{"compound": "O vacancy near the (11-20)-oriented 4H-SiC/SiO₂ interface", "system": "3.9 Å from interface 1 in a-SiO₂, coordinated by 2 Si", "method": "HSE06", "remark": "one site in one model; one charge is only metastable; not converged with the cell's size; this method missed its lab check", "ε(+2/0) − E_VBM, 4H-SiC [eV]": -0.41, "depth of the +2/0 charge transition level below the conduction band edge of 4H-SiC [eV]": 3.54, "(+2/0) charge transition level above the VBM of amorphous SiO₂ [eV]": 1.92, "trap level (+2/0) below EC of a-SiO₂ [eV]": 5.56}